SiH2(NHtBu)2 adsorbed on bare Ta(110) (coverage 0.81 per nm², reacted: split into SiC8H21N2 (on Ta) and H (on Ta), 1 Si-H bond opened) was studied in r2SCAN+rVV10 (remark: this method missed its lab check; other products may be lower), where its adsorption energy of the reacted state relative to the gas-phase molecule (negative if exothermic) equals -4.06 eV.
Within r2SCAN+rVV10, HBr on GaN(0001) with F:top-Ga = 3:4 (coverage 0.95 per nm², reacted: split into Br (on Ga) and H (on F), 1 Br-H bond opened) (remark: not checked against measurements; the slab has an unscreened polarization field) is found to have an adsorption energy of the reacted state relative to the gas-phase molecule (negative if exothermic) of -1.88 eV.
Within ωB97M-V//r2SCAN+rVV10, CF₂ adsorbed on OH-terminated Si(111), with one OH on each top Si atom (coverage 0.87 per nm², reacted: its C on 2 Si, inserted into a surface bond, and in the surface 1 Si-Si bond opened) (remark: not checked against measurements; an idealized termination; other products may be lower) is found to have an adsorption energy of the reacted state relative to the gas-phase molecule (negative if exothermic) of -1.54 eV.
Within r2SCAN+rVV10, SiMe4 adsorbed on bare β-Si3N4(0001) (coverage 0.67 per nm², reacted: split into SiC4H9 (on Si) and 3 × H (on N), 3 C-H bonds opened) (remark: not checked against measurements; the surface is metastable, as it has a lower form; other products may be lower) is found to have an adsorption energy of the reacted state relative to the gas-phase molecule (negative if exothermic) of -7.72 eV.
SiMe3Cl adsorbed on fluorinated anatase TiO2(001), with 4.7 terminal F per nm² (coverage 0.78 per nm², reacted: split into SiC3H9 (on F) and Cl (on Ti), 1 Si-Cl bond opened) was studied in r2SCAN+rVV10 (remark: not checked against measurements; the real surface's reconstruction is left out; other products may be lower), where its adsorption energy of the reacted state relative to the gas-phase molecule (negative if exothermic) equals -0.95 eV.
the Si₂H₆ adsorption complex on clean Pd(111) (coverage 0.95 per nm², reacted: split into 2 × SiH (on Pd) and 4 × H (on Pd), 4 Si-H and 1 Si-Si bonds opened) was studied in rev-vdW-DF2 (remark: the same calculation in r2SCAN+rVV10 missed its lab check), where its adsorption energy of the reacted state relative to the gas-phase molecule (negative if exothermic) equals -5.28 eV.